When Ta on Si's site in 3C-SiC in F-43m (charge +1, no free-carrier scattering, 1e20 defects/cm³) is calculated with r²SCAN + T-matrix and Boltzmann transport (remark: this method missed its lab check on dopants that give free carriers; the defect's scattering is probably a little low), the lattice thermal conductivity at 300 K (with only the defect's force-constant change) is 333 W/(m K).